Computed values

Formula; Symmetry; Functional; Electronic density of states at the Fermi level N(EF) [per eV per atom]
Y4ZrSb5; I4/m; r²SCAN+rVV10; 0.26
Bi1 Cu6 S6; Cm, No. 8; DFT (r2SCAN); 0.59
Al2 Mo5 V1; P-4m2, No. 115; DFT (r2SCAN); 0.30
Mg5 Y1; P6/mmm, No. 191; DFT (r2SCAN); 0.52
Al6 La2 Ni1 Si4; R-3m, No. 166; DFT (r2SCAN); 0.22
Cu1 Nb1 Pd1 Rh1; I-4m2, No. 119; DFT (r2SCAN); 0.44
Au4 Si3 Sr2 Zn1; P-4m2, No. 115; DFT (r2SCAN); 0.40
Au1 La1 Mg1 Zn2; Imm2, No. 44; DFT (r2SCAN); 0.57
Mn3Pd12Ge; P4/mmm; DFT (r2SCAN); 0.77
Ac4Mg3Cd; P4/mmm; DFT (r2SCAN); 1.00
As2 Ni7 Sb1; I4/mmm, No. 139; DFT (r2SCAN); 0.66
Ga3 Rh4 Ti1; P4/mmm, No. 123; DFT (r2SCAN); 0.41